Calculated properties

- LiI (P63mc): r2SCAN+rVV10 mean Bader charge on lithium atoms 0.89 e, mean Bader charge on iodine atoms -0.89 e
- orthorhombic Hf3Sc (No. 44): r2SCAN meta-GGA CIELAB lightness L* 79, a* (CIELAB colour) -7, CIELAB yellow-blue coordinate b* 2, chroma in the CIE L*a*b* colour space 7
- orthorhombic Au2BaCa2 (No. 36): r2SCAN meta-GGA real part ε1 of the complex permittivity for 633 nm light -10, imaginary part of the dielectric function at 633 nm 8.7
- trigonal Na2NiO6Te (No. 163): r2SCAN+U shifted to the HSE06 gap real part of the refractive index at 589 nm with the electric field perpendicular to c 2.35, nc(589 nm) 2.04
- monoclinic F4TiTl (No. 15): r2SCAN+U mh* (∥ c) 11 m0, effective mass of holes in the b direction 33 m0
- monoclinic Pd5Se12Te (No. 12): r2SCAN+rVV10 main component Vzz of the EFG tensor at Te 5.47 ×10²¹ V/m², η of the EFG at Te 0.04
- LaYTi2O6 (Pmc21): r2SCAN+U main component Vzz of the EFG tensor at Ti 6.47 ×10²¹ V/m², η of the EFG at Ti 0.75, unsigned quadrupole coupling constant (QCC) of Ti 38.6 MHz, max. NQR freq. (Ti) 7.78 MHz
- Ca3Ni2Sn3 (Cmcm): r2SCAN meta-GGA main component Vzz of the EFG tensor at Ni 1.85 ×10²¹ V/m², η of the EFG at Ni 0.14, unsigned quadrupole coupling constant (QCC) of Ni 7.24 MHz, max. NQR freq. (Ni) 3.63 MHz